Calculated properties

oxidative addition RhCl(PF3)(g) + GeH4(g) → RhH(GeH3)Cl(PF3)(g) / PW6B95-D3(BJ)//ωB97X-D3(BJ) (remark: the same calculation in ωB97M-V missed its lab check on activation energies; a lower saddle may exist) / enthalpy of the activated complex at 298 K relative to the separated-reactant asymptote (triplet route, elementary step 2 of 2): 46.6 kJ/mol
gas-phase reaction Ru(cyclo[CHCHCHCHN])(EtCp) + Si(CH3)(OSiH3)3 → Ru(cyclo[CHCHCHCHN])(CH3) + Si(OSiH3)3(cyclo[C(CH2CH3)CHCHCHCH]), second reactant: a molecular model of a methyl; surface modeled: a low-k organosilicate / r2SCAN-D4//ωB97X-D3(BJ) (remark: not checked against measurements) / 298 K enthalpy of the transition structure for elementary step 2 of 2 on the singlet PES relative to infinitely separated reactants: 279.5 kJ/mol
the gas-phase ligand exchange MoO2I2 + Al(N(CH3)2)3 → MoO2(N(CH3)2)I + Al(N(CH3)2)2I / PW6B95-D3(BJ)//ωB97X-D3(BJ) (remark: not checked against measurements) / 298 K enthalpy of the transition structure for elementary step 1 of 2 on the singlet PES relative to infinitely separated reactants: -50.4 kJ/mol
formation of Ru(SiClF2)Cl(CO)3 from RuCl2(CO)3 and SiF2 via gas-phase insertion / ωB97M-V//ωB97X-D3(BJ) (ωB97X-V for some structures) (remark: this method missed its lab check on activation energies; part of the path wasn't followed, so the barrier may be higher) / 298 K enthalpy of the transition structure for elementary step 2 of 2 on the singlet PES relative to infinitely separated reactants: -221.5 kJ/mol
gas-phase ligand exchange between TaHI4 and AlH3 to form TaH2I3 and AlH2I / PBE0-D3(BJ)//ωB97X-D3(BJ) (remark: not checked against measurements) / 298 K enthalpy of the transition structure for elementary step 2 of 2 on the singlet PES relative to infinitely separated reactants: -94.2 kJ/mol
gas-phase oxidative addition Rh(MeCp) + CH4 → RhH(MeCp)(CH3) / r2SCAN-D4//ωB97X-D3(BJ) (remark: the same calculation in ωB97M-V missed its lab check on activation energies) / 298 K enthalpy of the transition structure for elementary step 2 of 2 on the singlet PES relative to infinitely separated reactants: -24.4 kJ/mol
the gas-phase reaction Hf(CH3O)(MeCp)2(CH3) + cyclo[CH2SiH2CH2SiH2] → Hf(CH2SiH2CH2SiH2OCH3)(MeCp)2(CH3), second reactant: a molecular model of a carbosilane ring of two Si; surface modeled: a low-k organosilicate / PBE0-D3(BJ)//ωB97X-D3(BJ) (remark: not checked against measurements; part of the path wasn't followed, so the barrier may be higher) / singlet TS enthalpy at 298 K with respect to the isolated reactants: 69.9 kJ/mol
addition CrO2Cl2(g) + BCl3(g) → CrO(BCl2O)Cl3(g) / PBE0-D3(BJ)//ωB97X-D3(BJ) (remark: not checked against measurements; part of the path wasn't followed, so the barrier may be higher) / 298 K enthalpy of the transition structure for elementary step 1 of 2 on the singlet PES relative to infinitely separated reactants: 48.4 kJ/mol
gas-phase ligand exchange between PtCl2(CO)2 and GeH4 to form PtHCl(CO)2 and GeH3Cl / CCSD(T)//ωB97X-D3(BJ) (remark: not checked against measurements; its basis overbinds saddles with such heavy atoms, so the barrier is probably too low) / 298 K enthalpy of the transition structure for elementary step 1 of 2 on the singlet PES relative to infinitely separated reactants: 96.6 kJ/mol
gas-phase oxidative addition Rh(MeCp) + PH3 → RhH(MeCp)(PH2) / r2SCAN-D4//ωB97X-D3(BJ) (remark: the same calculation in ωB97M-V missed its lab check on activation energies) / enthalpy of the activated complex at 298 K relative to the separated-reactant asymptote (triplet route, elementary step 2 of 2): -171.3 kJ/mol
gas-phase ligand exchange between ScCl3 and SiF4 to form ScCl2F and SiClF3 / CCSD(T)//ωB97X-D3(BJ) (remark: not checked against measurements; the saddle lies below the separated products; part of the path wasn't followed, so the barrier may be higher; its basis overbinds saddles with such heavy atoms, so the barrier is probably too low) / singlet TS enthalpy at 298 K with respect to the isolated reactants: 9.7 kJ/mol
formation of Cu(SiCl2I) from CuI and SiCl2 via gas-phase insertion / CCSD(T)//ωB97X-D3(BJ) (remark: the same calculation in ωB97M-V missed its lab check on activation energies; its basis overbinds saddles with such heavy atoms, so the barrier is probably too low) / 298 K enthalpy of the transition structure for elementary step 2 of 2 on the singlet PES relative to infinitely separated reactants: -103.0 kJ/mol
the gas-phase ligand exchange Sc(Me-amd)Cp2 + Si2H6 → ScHCp2 + CH3NC(CH3)N(CH3)SiH2SiH3, Me-amd: N,N'-dimethylacetamidinate / r2SCAN-D4//ωB97X-D3(BJ) (remark: not checked against measurements) / 298 K enthalpy of the transition structure for elementary step 1 of 2 on the singlet PES relative to infinitely separated reactants: 48.2 kJ/mol
gas-phase ligand exchange between ReF6 and BCl3 to form ReClF5 and BCl2F / ωB97M-V//ωB97X-D3(BJ) (remark: not checked against measurements; strong spin-orbit coupling is left out) / ΔH≠ at T = 298 K, doublet spin surface, step 1 of 2, relative to separated reactants: 78.7 kJ/mol
gas-phase ligand exchange between NbBr5 and BCl3 to form NbBr4Cl and BBrCl2 / PW6B95-D3(BJ)//ωB97X-D3(BJ) (remark: not checked against measurements) / 298 K enthalpy of the transition structure for elementary step 2 of 2 on the singlet PES relative to infinitely separated reactants: 10.9 kJ/mol
homogeneous gas-phase protolytic reaction between SiCl(CH3)3 and PH3 producing CH3Si(CH3)2PH2 and HCl / ωB97M-V//ωB97X-D3(BJ) (remark: this method missed its lab check on activation energies) / 298 K enthalpy of the transition structure for elementary step 2 of 2 on the singlet PES relative to infinitely separated reactants: 160.6 kJ/mol
the gas-phase ligand exchange Pt(CH3)2(cod) + GeH4 → PtH(CH3)(cod) + GeH3CH3, cod: 1,5-cyclooctadiene / ωB97M-V//ωB97X-D3(BJ) (remark: not checked against measurements) / 298 K enthalpy of the transition structure for elementary step 2 of 2 on the singlet PES relative to infinitely separated reactants: 115.3 kJ/mol
the gas-phase abstraction RhCl3 + GeH3 → RhCl2 + GeH3Cl / PW6B95-D3(BJ)//ωB97X-D3(BJ) (remark: the same calculation in ωB97M-V missed its lab check on activation energies; a ground state's spin is unsure) / ΔH≠ at T = 298 K, doublet spin surface, step 1 of 2, relative to separated reactants: -225.5 kJ/mol
gas-phase ligand exchange between MoO2Cl2 and BBr3 to form MoO2BrCl and BBr2Cl / PBE0-D3(BJ)//ωB97X-D3(BJ) (remark: not checked against measurements) / 298 K enthalpy of the transition structure for elementary step 2 of 2 on the singlet PES relative to infinitely separated reactants: 15.7 kJ/mol
oxidative addition Ru(CH2CHCHCH2)(CO)2(g) + CH4(g) → RuH(CH2CHCHCH2)(CH3)(CO)2(g) / r2SCAN-D4//ωB97X-D3(BJ) (remark: the same calculation in ωB97M-V missed its lab check on activation energies) / 298 K enthalpy of the transition structure for elementary step 2 of 2 on the singlet PES relative to infinitely separated reactants: 57.1 kJ/mol
gas-phase ligand exchange between WOCl4 and In(CH3)3 to form WO(CH3)Cl3 and In(CH3)2Cl / r2SCAN-D4//ωB97X-D3(BJ) (remark: not checked against measurements) / 298 K enthalpy of the transition structure for elementary step 1 of 2 on the singlet PES relative to infinitely separated reactants: -16.6 kJ/mol
gas-phase ligand exchange Ru(acac)2(CO)2 + BH3 → RuH(acac)(CO)2 + BH2OC(CH3)(CHC(CH3)(O)), acac: acetylacetonate / PW6B95-D3(BJ)//ωB97X-D3(BJ) (ωB97X-V for some structures) (remark: not checked against measurements) / 298 K enthalpy of the transition structure for elementary step 1 of 2 on the singlet PES relative to infinitely separated reactants: -28.8 kJ/mol
homogeneous gas-phase protolytic reaction between Ta(OH)3I2 and H2O producing Ta(OH)4I and HI / PW6B95-D3(BJ)//ωB97X-D3(BJ) (remark: the same calculation in ωB97M-V missed its lab check on activation energies) / 298 K enthalpy of the transition structure for elementary step 1 of 2 on the singlet PES relative to infinitely separated reactants: -18.4 kJ/mol
Ir(hfac)(CO)2(g) + HI(g) → IrI(CO)2(g) + Hhfac(g), Hhfac: hexafluoroacetylacetone (enol), hfac: hexafluoroacetylacetonate / r2SCAN-D4//ωB97X-D3(BJ) (remark: the same calculation in ωB97M-V missed its lab check on activation energies; a far lower saddle may exist) / 298 K enthalpy of the transition structure for elementary step 1 of 2 on the singlet PES relative to infinitely separated reactants: 9.0 kJ/mol
oxidative addition Mo(CH2CHCHCH2)2(g) + H2(g) → MoH2(CH2CHCHCH2)2(g) / r2SCAN-D4//ωB97X-D3(BJ) (remark: the same calculation in ωB97M-V missed its lab check on activation energies; a lower saddle may exist) / enthalpy of the activated complex at 298 K relative to the separated-reactant asymptote (triplet route, elementary step 1 of 2): 2.3 kJ/mol
vapor-phase reaction CpMo(CO)2(allyl) + GeH4 ⟶ CpMo(CO)2H + GeH3CH2CHCH2 / PBE0-D3(BJ)//ωB97X-D3(BJ) (remark: not checked against measurements) / 298 K enthalpy of the transition structure for elementary step 2 of 2 on the singlet PES relative to infinitely separated reactants: 159.9 kJ/mol
gas-phase reaction between Pt(acac)2 and SiCl4 that forms Pt(acac)Cl and SiCl3OC(CH3)(CHC(CH3)(O)), acac: acetylacetonate / r2SCAN-D4//ωB97X-D3(BJ) (remark: not checked against measurements) / 298 K enthalpy of the transition structure for elementary step 2 of 2 on the singlet PES relative to infinitely separated reactants: 76.6 kJ/mol
the gas-phase ligand exchange HfF4 + BBr3 → HfBrF3 + BBr2F / PW6B95-D3(BJ)//ωB97X-D3(BJ) (remark: not checked against measurements; part of the path wasn't followed, so the barrier may be higher) / singlet TS enthalpy at 298 K with respect to the isolated reactants: -8.8 kJ/mol
the gas-phase ligand exchange NbCp(CO)4 + AlH3 → NbH(CO)4 + AlH2Cp / PW6B95-D3(BJ)//ωB97X-D3(BJ) (remark: not checked against measurements) / 298 K enthalpy of the transition structure for elementary step 1 of 2 on the singlet PES relative to infinitely separated reactants: 47.8 kJ/mol
gas-phase ligand exchange between ZrF4 and SiH2Cl2 to form ZrHF3 and SiHCl2F / PW6B95-D3(BJ)//ωB97X-D3(BJ) (remark: not checked against measurements) / 298 K enthalpy of the transition structure for elementary step 1 of 2 on the singlet PES relative to infinitely separated reactants: 61.2 kJ/mol
the gas-phase protolysis Ti(N(CH3)2)3Cp + HI → Ti(N(CH3)2)2CpI + HN(CH3)2 / ωB97M-V//ωB97X-D3(BJ) (remark: this method missed its lab check on activation energies) / 298 K enthalpy of the transition structure for elementary step 2 of 2 on the singlet PES relative to infinitely separated reactants: -96.3 kJ/mol
addition MoOCl3(g) + BCl3(g) → Mo(BCl2O)Cl4(g) / CCSD(T)//ωB97X-D3(BJ) (remark: not checked against measurements; its basis overbinds saddles with such heavy atoms, so the barrier is probably too low) / ΔH≠ at T = 298 K, doublet spin surface, step 1 of 2, relative to separated reactants: 2.8 kJ/mol